{"compound": "MgPt2Cd", "space_group": "I4/mmm", "method": "vdW-DF3-opt1", "average DOS within approximately ±0.2 eV of the Fermi level [states/eV per atom]": 0.262, "average vF [10⁵ m/s]": 10.14}
{"compound": "HfNbMo2C4", "space_group": "#25", "method": "GGA-PBEsol", "average DOS within approximately ±0.2 eV of the Fermi level [states/eV per atom]": 0.435, "polycrystalline shear modulus in the Voigt-Reuss-Hill approximation [GPa]": 178.2, "modulus of elasticity (Hill average) [GPa]": 450.6, "polycrystalline Poisson's ratio ν (Hill average)": 0.265, "aggregate compressional wave velocity VP [km/s]": 7.530, "polycrystalline transverse sound velocity [km/s]": 4.260}
{"compound": "WMnIrRh", "space_group": "#119", "method": "r²SCAN", "remark": "not the ground state", "average DOS within approximately ±0.2 eV of the Fermi level [states/eV per atom]": 0.698, "average vF [10⁵ m/s]": 4.015, "spin polarization near the Fermi level [%]": -29.48, "largest atomic spin magnetic moment [μ_B]": 3.645}
{"compound": "L12 zirconium trialuminide", "space_group": "#221", "method": "GGA-PBEsol", "average DOS within approximately ±0.2 eV of the Fermi level [states/eV per atom]": 0.460, "average vF [10⁵ m/s]": 7.105}
{"compound": "Hf3TaN", "space_group": "Pm-3m", "method": "r²SCAN", "average DOS within approximately ±0.2 eV of the Fermi level [states/eV per atom]": 0.505, "polycrystalline shear modulus in the Voigt-Reuss-Hill approximation [GPa]": 105.8, "modulus of elasticity (Hill average) [GPa]": 265.4, "elastic tensor component C11 [GPa]": 292.7, "elastic tensor component C12 [GPa]": 124.0, "elastic tensor component C44 [GPa]": 123.1}
{"compound": "HfZrB4", "space_group": "#71", "system": "lattice parameters set to HfTaB4 values", "method": "r²SCAN", "average DOS within approximately ±0.2 eV of the Fermi level [states/eV per atom]": 0.095, "direction-averaged Drude plasma frequency [eV]": 4.827, "⟨ρλ⟩ (orientational average) [10⁻¹⁶ Ω m²]": 21.61}
{"compound": "AuAs", "space_group": "#63", "method": "LDA", "average DOS within approximately ±0.2 eV of the Fermi level [states/eV per atom]": 0.361, "average vF [10⁵ m/s]": 6.523}
{"compound": "IrIn2", "space_group": "#12", "system": "+4.5% biaxial strain in (001), no Poisson relaxation", "method": "r²SCAN+SOC", "average DOS within approximately ±0.2 eV of the Fermi level [states/eV per atom]": 0.497}
{"compound": "YPdRhGe2", "space_group": "#119", "method": "r²SCAN", "average DOS within approximately ±0.2 eV of the Fermi level [states/eV per atom]": 0.623, "direction-averaged Drude plasma frequency [eV]": 3.748, "ħω_p,ab [eV]": 3.042, "Drude plasma energy ħω_p along the c axis [eV]": 4.862, "⟨ρλ⟩ (orientational average) [10⁻¹⁶ Ω m²]": 18.70, "(ρλ)_ab [10⁻¹⁶ Ω m²]": 22.91}
{"compound": "HfTa2NbC4", "space_group": "#25", "system": "lattice parameters set to HfTa2VC4 values", "method": "r²SCAN", "average DOS within approximately ±0.2 eV of the Fermi level [states/eV per atom]": 0.300}
{"compound": "Ru3Al5", "space_group": "#107", "method": "LDA", "average DOS within approximately ±0.2 eV of the Fermi level [states/eV per atom]": 0.353}
{"compound": "K3ZnF6", "space_group": "#2", "system": "+3% biaxial strain in (001), no Poisson relaxation", "method": "HSE", "remark": "doubtful: a missing or small moment may come from starting with too little spin, or none", "average DOS within approximately ±0.2 eV of the Fermi level [states/eV per atom]": 0.568}
{"compound": "Sc6Al2CN", "space_group": "Fm-3m", "system": "+2.4% uniaxial strain along [111], other dimensions held", "method": "r²SCAN", "average DOS within approximately ±0.2 eV of the Fermi level [states/eV per atom]": 0.326, "ΔE vs. the undeformed cell [meV atom⁻¹]": 7.118, "longitudinal stress in uniaxial tension (+) or compression (−) [GPa]": 5.258}
{"compound": "Zr2Hf3Ir", "space_group": "#166", "method": "HSEsol", "average DOS within approximately ±0.2 eV of the Fermi level [states/eV per atom]": 0.807}
{"compound": "CaPtN", "space_group": "P42/mmc", "system": "+4.5% biaxial strain in the (110) plane", "method": "HSE", "average DOS within approximately ±0.2 eV of the Fermi level [states/eV per atom]": 0.244, "ΔE vs. the undeformed cell [meV atom⁻¹]": 21.59, "average in-plane stress (tensile positive) [GPa]": 4.362}
{"compound": "TiPt8", "space_group": "I4/mmm", "method": "optB88-vdW", "average DOS within approximately ±0.2 eV of the Fermi level [states/eV per atom]": 0.963}
{"compound": "PdNiO2", "space_group": "#166", "system": "(0001) in-plane biaxial strain of +1%", "method": "r²SCAN+SOC", "average DOS within approximately ±0.2 eV of the Fermi level [states/eV per atom]": 0.602, "average vF [10⁵ m/s]": 3.015, "ΔE vs. the undeformed cell [meV atom⁻¹]": 2.159, "average in-plane stress (tensile positive) [GPa]": 3.192}
{"compound": "Zr2NbC2N", "space_group": "P-3m1", "method": "HSE", "average DOS within approximately ±0.2 eV of the Fermi level [states/eV per atom]": 0.192}
{"compound": "Ba2Au2Sn", "space_group": "#71", "system": "(100) in-plane biaxial strain of -3%", "method": "LDA (VWN)", "average DOS within approximately ±0.2 eV of the Fermi level [states/eV per atom]": 0.398}
{"compound": "Ga2Al3PBi4", "space_group": "#160", "method": "HSE", "average DOS within approximately ±0.2 eV of the Fermi level [states/eV per atom]": 0.027}
{"compound": "MoIr", "space_group": "#123", "method": "HSE", "average DOS within approximately ±0.2 eV of the Fermi level [states/eV per atom]": 0.359, "average vF [10⁵ m/s]": 9.724}
{"compound": "MgYNi2Ga2", "space_group": "#164", "method": "HSE", "average DOS within approximately ±0.2 eV of the Fermi level [states/eV per atom]": 0.483}
{"compound": "Ru2CuAl3", "space_group": "#38", "method": "r²SCAN+D3(BJ)-ATM", "average DOS within approximately ±0.2 eV of the Fermi level [states/eV per atom]": 0.391}
{"compound": "ScTiCo4", "space_group": "#216", "method": "HSE", "average DOS within approximately ±0.2 eV of the Fermi level [states/eV per atom]": 0.706}
{"compound": "CaMgAg", "space_group": "#107", "method": "TM", "remark": "doubtful", "average DOS within approximately ±0.2 eV of the Fermi level [states/eV per atom]": 0.532}
{"compound": "W2MoSi6", "space_group": "#69", "method": "r²SCAN+SOC", "average DOS within approximately ±0.2 eV of the Fermi level [states/eV per atom]": 0.067}
{"compound": "IrO2", "space_group": "P42/mnm", "system": "-3.6% biaxial strain in the (110) plane, other dimensions held", "method": "mBEEF", "average DOS within approximately ±0.2 eV of the Fermi level [states/eV per atom]": 0.432}
{"compound": "Ti5Ir", "space_group": "#65", "method": "r²SCAN+SOC", "average DOS within approximately ±0.2 eV of the Fermi level [states/eV per atom]": 1.226}
{"compound": "ScZn2", "space_group": "P6/mmm", "method": "LDA", "average DOS within approximately ±0.2 eV of the Fermi level [states/eV per atom]": 0.718, "average vF [10⁵ m/s]": 4.594}
{"compound": "Cr3B4", "space_group": "#71", "method": "MS2", "average DOS within approximately ±0.2 eV of the Fermi level [states/eV per atom]": 0.575}
{"compound": "MnRuAl", "space_group": "#129", "system": "lattice parameters set to MnFeAl values", "method": "rMS-RPBEl", "average DOS within approximately ±0.2 eV of the Fermi level [states/eV per atom]": 0.977}
{"compound": "V2SiMoC4", "space_group": "#156", "method": "SCAN+rVV10", "average DOS within approximately ±0.2 eV of the Fermi level [states/eV per atom]": 0.461}